DFT results

Q: What does r2SCAN give for Ca2Ir2Ge2C (space group C2/m)?
A: The number of 5d electrons per iridium atom in filled states is 7.8, the occupied Ir 5d band centre relative to E_F is -3.87 eV, the number of 4s electrons per germanium atom in filled states is 1.6, the occupied Ge 4s band centre relative to E_F is -9.18 eV, the number of 4p electrons per germanium atom in filled states is 3.2 and the occupied Ge 4p band centre relative to E_F is -3.55 eV.

Q: What does r2SCAN give for Cs2CeGe3O9 (space group P63/m)?
A: The number of 5p electrons per cesium atom in filled states is 5.9, the centroid of the occupied Cs 5p PDOS (E_VBM = 0) is -6.01 eV, the number of 5d electrons per cerium atom in filled states is 1.4, the centroid of the occupied Ce 5d PDOS (E_VBM = 0) is -2.22 eV, the number of 4f electrons per cerium atom in filled states is 0.9 and the centroid of the occupied Ce 4f PDOS (E_VBM = 0) is -0.88 eV.

Q: What does r2SCAN+rVV10 give for Sc₂SbTe (space group No. 123)?
A: The number of 5s electrons per tellurium atom in filled states is 1.7, the occupied Te 5s band centre relative to E_F is -12.89 eV, the number of 5p electrons per tellurium atom in filled states is 4.6 and the occupied Te 5p band centre relative to E_F is -4.55 eV.

Q: What does r2SCAN+rVV10 give for C34H28O2 (space group P-1)?
A: The number of 2p electrons per carbon atom in filled states is 2.8, the centroid of the occupied C 2p PDOS (E_VBM = 0) is -4.29 eV, the number of 1s electrons per hydrogen atom in filled states is 0.7, the centroid of the occupied H 1s PDOS (E_VBM = 0) is -5.31 eV, the number of 2p electrons per oxygen atom in filled states is 4.6 and the centroid of the occupied O 2p PDOS (E_VBM = 0) is -3.18 eV.

Q: What does r2SCAN give for Mo₄ZnGeC₂ (space group No. 187)?
A: The number of 4p electrons per germanium atom in filled states is 2.7, the occupied Ge 4p band centre relative to E_F is -4.02 eV, the number of 2p electrons per carbon atom in filled states is 3.1 and the occupied C 2p band centre relative to E_F is -5.72 eV.

Task: estimate the r2SCAN result for Rb₃MnH₈ (space group No. 186).
Answer: number of 4p electrons per rubidium atom in filled states 6.0, centroid of the occupied Rb 4p PDOS (E_VBM = 0) -10.71 eV, number of 3d electrons per manganese atom in filled states 5.7, centroid of the occupied Mn 3d PDOS (E_VBM = 0) -2.31 eV, number of 1s electrons per hydrogen atom in filled states 1.3 and centroid of the occupied H 1s PDOS (E_VBM = 0) -2.44 eV

Q: What does r2SCAN+U give for Cs₂Cu₃TiF₁₂ (space group No. 14)?
A: The number of 2p electrons per fluorine atom in filled states is 5.7 and the centroid of the occupied F 2p PDOS (E_VBM = 0) is -2.81 eV.

Task: estimate the r2SCAN result for Sc₅Nb₂C₅ (space group No. 12).
Answer: number of 3d electrons per scandium atom in filled states 1.8, number of 4d electrons per niobium atom in filled states 4.0, number of 2p electrons per carbon atom in filled states 3.4 and occupied C 2p band centre relative to E_F -2.88 eV

Task: estimate the r2SCAN+rVV10 result for C₁₁H₁₁ClN₂O₆S (space group No. 2).
Answer: number of 2p electrons per carbon atom in filled states 2.8, centroid of the occupied C 2p PDOS (E_VBM = 0) -4.51 eV, number of 1s electrons per hydrogen atom in filled states 0.6, centroid of the occupied H 1s PDOS (E_VBM = 0) -5.87 eV, number of 2p electrons per oxygen atom in filled states 4.7 and centroid of the occupied O 2p PDOS (E_VBM = 0) -3.30 eV

Q: What does r2SCAN give for Sr₄Zr₃O₁₀ (space group No. 61)?
A: The number of 4d electrons per zirconium atom in filled states is 1.8, the centroid of the occupied Zr 4d PDOS (E_VBM = 0) is -2.55 eV, the number of 2p electrons per oxygen atom in filled states is 5.1 and the centroid of the occupied O 2p PDOS (E_VBM = 0) is -1.43 eV.

Task: estimate the r2SCAN result for Gd₃CoNi (space group No. 12).
Answer: number of 5d electrons per gadolinium atom in filled states 2.2, occupied Gd 5d band centre relative to E_F -1.73 eV, number of 4f electrons per gadolinium atom in filled states 7.0, occupied Gd 4f band centre relative to E_F -5.30 eV, number of 3d electrons per cobalt atom in filled states 7.8 and occupied Co 3d band centre relative to E_F -2.08 eV

Q: What does r2SCAN+rVV10 give for C10H14O (space group Cmc21)?
A: The number of 2p electrons per carbon atom in filled states is 2.9, the centroid of the occupied C 2p PDOS (E_VBM = 0) is -4.72 eV, the number of 1s electrons per hydrogen atom in filled states is 0.7, the centroid of the occupied H 1s PDOS (E_VBM = 0) is -5.04 eV, the number of 2p electrons per oxygen atom in filled states is 4.6 and the centroid of the occupied O 2p PDOS (E_VBM = 0) is -3.56 eV.

Q: What does r2SCAN+U give for Sr₂InNpO₆ (space group No. 14)?
A: The number of 5s electrons per indium atom in filled states is 0.6, the centroid of the occupied In 5s PDOS (E_VBM = 0) is -6.10 eV, the number of 5p electrons per indium atom in filled states is 0.7, the centroid of the occupied In 5p PDOS (E_VBM = 0) is -4.26 eV, the number of 6d electrons per neptunium atom in filled states is 1.7 and the centroid of the occupied Np 6d PDOS (E_VBM = 0) is -4.00 eV.

Q: What does r2SCAN+rVV10 give for Ba4PbTeBr2 (space group P2/m)?
A: The number of 5s electrons per tellurium atom in filled states is 1.9, the occupied Te 5s band centre relative to E_F is -11.42 eV, the number of 5p electrons per tellurium atom in filled states is 5.4, the occupied Te 5p band centre relative to E_F is -3.15 eV, the number of 4p electrons per bromine atom in filled states is 5.8 and the occupied Br 4p band centre relative to E_F is -5.54 eV.

Q: What does r2SCAN+rVV10 give for C₁₂H₇Br₃O (space group No. 2)?
A: The number of 2p electrons per carbon atom in filled states is 2.7, the centroid of the occupied C 2p PDOS (E_VBM = 0) is -4.75 eV, the number of 1s electrons per hydrogen atom in filled states is 0.7, the centroid of the occupied H 1s PDOS (E_VBM = 0) is -5.68 eV, the number of 2p electrons per oxygen atom in filled states is 4.3 and the centroid of the occupied O 2p PDOS (E_VBM = 0) is -4.89 eV.

Q: What does r2SCAN give for LaY₉Sc₂ (space group No. 123)?
A: The number of 3d electrons per scandium atom in filled states is 1.6 and the occupied Sc 3d band centre relative to E_F is -0.85 eV.